First-principles data

the Ba-Eu-Ru-Al compound BaEuRu4Al6 (P6/mmm) was studied in MACE-MPA-0 (machine-learned potential) (remark: doubtful: it relaxed to a cell whose proportions differ from the given one's by over 8%), where its E_f equals -0.36 eV per atom.